DFT-LDA gives a bilayer of GaSe-type Ga2SeTe (Se-Ga-Ga-Te from the bottom) on GaSe-type Ga2SeTe (Te-Ga-Ga-Se from the bottom) midway between AbbA BccB and AbbA CaaC stacking (stacking written from the bottom layer up, anion sites capitalized) (remark: not checked against measurements) an E_rel (reference: AbbA BccB stacking) of 19.97 meV per unit cell and a van der Waals gap (distance between facing atomic planes) of 3.167 angstrom. RPBE//rev-vdW-DF2 predicts that the reaction HCOOH* → HCOO* + H* on Mo(321) precovered with 6.3 Br per nm² (1.11 nm² cell) (remark: not checked against measurements) has a ΔE_r (each adsorbed species calculated separately) of -1.24 eV. HSE06 on r2SCAN geometries predicts that an O atom (bonded to 4 In; 3.76 Å from the defect) at an O vacancy (charge +2; the missing O was bonded to 1 In and 2 Zn; nearest metals Zn at 2.0 Å, Zn at 2.1 Å, In at 2.3 Å, Zn at 3.2 Å and In at 3.6 Å) in amorphous indium-zinc oxide (5:1 In:Zn) (remark: such values missed their lab check; a learned potential made the glass) has a C_Q (e²qQ/h) of ¹⁷O of -2.21 MHz. HSE06//r2SCAN+rVV10 predicts that the reaction HCl(g) → HCl(surface, split or whole) on Y₂O₃(111) (bixbyite phase, hydroxylated, 3.1 μ-OH/nm²) + 1.0 adsorbed HCl/nm² (1.94 nm² supercell) (remark: not checked against measurements; a rebuilt layer, which a real surface needn't reach) has an avg. reaction energy, zero to current coverage of -2.45 eV and an average reaction energy from 0.5 per nm² to this coverage of -2.23 eV. r2SCAN+rVV10 gives the etch step CHF3(g) → CHF2 (on 1 O) + F (on 1 Ge) (CHF3 breaking its C-F bond) on pristine rutile GeO₂(110) (cell area 1.07 nm²) (remark: sensitive to the slab's thickness) a calculated E_g of the thin slab before reaction, surface states included of 2.26 eV, a calculated electronic gap of the thin slab model at the TS geometry, counting surface states of 2.27 eV and a calculated band gap of the thin slab with adsorbed products, including surface states of 2.32 eV. G0W0@ωB97X-D3(BJ)//ωB97X-D3(BJ) gives gaseous GeH2(NMe2) (name: (dimethylamido)dihydridogermanium) (remark: not checked against measurements) a vertical ionization energy from occupied level 1 (counted from the HOMO, degenerate levels as one) of 7.4 eV, a vertical ionization energy from occupied level 2 (counted from the HOMO, degenerate levels as one) of 8.8 eV, a vertical ionization energy from occupied level 3 (counted from the HOMO, degenerate levels as one) of 9.9 eV, a vertical ionization energy from occupied level 4 (counted from the HOMO, degenerate levels as one) of 11.7 eV, a vertical ionization energy from occupied level 5 (counted from the HOMO, degenerate levels as one) of 12.1 eV and a vertical ionization energy from occupied level 6 (counted from the HOMO, degenerate levels as one) of 12.1 eV. DFT-LDA gives a bilayer of HfSSe (Se-Hf-S from the bottom) on SnS2 in AbC BaC stacking (sites lettered from the bottom, anions in capitals, strained to a common lattice) (remark: not checked against measurements) a VBM relative to the vacuum level above of -5.827 eV and a CBM vs. vacuum (top surface) of -5.433 eV. r²SCAN gives a free-standing 0.68 nm thick (11-20) film of Ru (P63/mmc) (5 atomic layers, with 5 F atoms/nm² adsorbed in an ordered layer on the top face, 300 K, current along [0001]) (remark: not checked against measurements; magnetic here, unlike the bulk, perhaps spuriously; functionals differ widely on its moments) a Sharvin conductance per unit width with E_F shifted by -0.2 eV of 8.34 G₀/nm, a Sharvin conductance per unit width with E_F shifted by -0.1 eV of 7.46 G₀/nm, a Sharvin conductance per unit width with E_F shifted by +0.1 eV of 7.13 G₀/nm and a Sharvin conductance per unit width with E_F shifted by +0.2 eV of 6.83 G₀/nm. r2SCAN molecular dynamics predicts that the recoil ejection of Br from the surface of initially clean Cu(110) with 8.4 Br atoms added per nm² (Br atom 0.16 Å below the topmost atom, with 5 Br-Cu bonds to the surface, recoil along the outward surface normal, 0.72 nm² cell, 0 K) (remark: not checked against measurements; may be off, as the trajectory didn't conserve energy well) has an estimated outward kinetic energy of the ejected Br atom after a recoil of 3.157 eV of 0.02 eV. ωB97M-V/C-PCM//B3LYP-D4 predicts that the aqueous cleavage of the Si-P bond of SiH2(OH)-PH2 (a cluster model of phosphorus-doped silicon) by OH⁻ with N(CH3)4⁺ (3 more waters included explicitly, 1 mol dm⁻³ etchant with its components already associated, proceeds associatively) (remark: this method missed its lab check) has a largest free energy barrier at 25 °C measured from the reactants or any preceding minimum of 51.4 kJ mol⁻¹ and a lg(k/s⁻¹) per bond from Eyring theory at 25 °C and c(preassociated etchant) = 1 mol/L of 3.8. HSE gives the As_{Si}-V_{Si} complex in beta-SiC (at the energy minimum of the migration path) (remark: a rival form or path lies close; not checked against measurements) a minimum principal component of the elastic dipole tensor for q = 0 (positive = expansive) of -28.9 eV, an intermediate principal elastic dipole component, charge 0 (sign convention: positive = expansive) of -3.3 eV and a largest eigenvalue of the defect force-dipole tensor at charge 0 (positive when the defect expands the lattice) of 5.5 eV. HSE gives the point defect Bi_{Ti} in anatase TiO₂ (net magnetization 0 μB (q = +1), 1 μB (q = 0)) (remark: one charge is never the lowest (negative U); the host also self-traps holes; such barriers missed their lab check, and real ones can be far lower) a classical hole capture barrier at charge 0 from the configuration coordinate diagram of 1.00 eV and a Marcus barrier for valence-band hole capture by the 0 charge state of 0.90 eV.